Computed values

Calculations on the Al knock-on in alumina (Al2O3) (corundum phase, site bonded to 6 oxygen atoms, 190-atom box at 0 K, one simulation with 88.7 eV transferred to the atom, knock-on in the [1 -0.1 -0.9 0.02] direction, 42° from head-on with a bonded neighbor, initial line of flight missing the aluminum atom 2.8 Å ahead by 0.5 Å) with r2SCAN molecular dynamics yield a number of Al lattice sites left unoccupied of 1, a number of O lattice sites left unoccupied of 0.00, a number of surviving interstitials, off-site atoms and antisites of 2, a number of replacement atoms (excluding antisites) of 0.00 and a final displacement of the primary knock-on atom of 0.2 angstrom.
Calculations on a recoiling Al atom in AlN (space group P63mc) (wurtzite structure, bonded to 4 N, 192-atom cell at 0 K, kicked about 3° off [11-20], 33° from pointing at a bonded neighbour, on a line that passes 0.2 Å from the Al atom 3.1 Å ahead, one trajectory after a recoil of 61.6 eV) with r2SCAN molecular dynamics yield a number of Al lattice sites left unoccupied of 0.00, a number of N lattice sites left unoccupied of 1, a number of surviving interstitials, off-site atoms and antisites of 2, a number of replacement atoms (excluding antisites) of 1 and a final displacement of the primary knock-on atom of 0.0 angstrom.